DFT results

formula & space group & system & method & remark & top optical phonon [cm⁻¹] \\
\hline
RhYC2 & Amm2, #38 & [010] axis strained uniaxially by -2% & r²SCAN & without LO-TO splitting & 1449 \\